Calculated properties

PBE run on ordered In0.5Ga0.5P (space group No. 160), point defect Cd(In) (site 2 of 2), -1% (0001) biaxial strain ({111} of the parent cubic lattice), 1 out of 8 replaced (remark: doubtful: the moment doesn't fit the electron count, so bands are partly filled on this k-mesh) finished: net spin moment of the cell = 0.528 μB, largest spin moment on one atom = 0.054 μB